Calculated properties

monoclinic ordered InP0.5As0.25Sb0.25 [Cm, no. 8], S-on-As substitution (site 2 of 2), 1 of 4 replaced | PBEsol | substitution energy: -0.17 eV
tetragonal Ca2Ir3ZnGa4 [P-4m2, no. 115], Cd-on-Ga substitution (site 2 of 3), 1 of 16 replaced | PBEsol | substitution energy: 1.36 eV
tetragonal Sr2PdIn2Sn4 [I4/mmm, no. 139], La-on-Sr substitution, 1 of 8 replaced | r2SCAN+SOC | substitution energy: -0.52 eV
orthorhombic Ca2RhNi3Sb4 [C222, no. 21], Pd-on-Ni substitution (4-fold site), 1 of 9 replaced | r2SCAN | substitution energy: -0.83 eV
chalcopyrite cadmium germanium arsenide [I-42d, no. 122], Cu-on-Ge substitution, 1 of 8 replaced | r2SCAN | substitution energy: 1.55 eV
SnGe2As4 [P-42m], Ga substituting for Ge, 1 in 8 | PBEsol (remark: doubtful) | substitution energy: -0.02 eV
Bi2Te3-type indium(III) telluride, Hg-on-In substitution, 1 of 14 replaced | HSE06+D3(BJ) | substitution energy: 0.92 eV
tetragonal La2Ir4CuP3 [P-4m2, no. 115], Lu-on-La substitution, 1 of 6 replaced | r2SCAN | substitution energy: 0.35 eV